First-principles data

Calculations on H2O adsorbed on α-cristobalite SiO2(101) with 4.9 Si-H per nm² (coverage 0.61 per nm², intact) with RPA@PBEsol//r2SCAN+rVV10 (remark: not checked against measurements) yield an E$_{ads}$ (negative for stable adsorption) of -0.17 eV.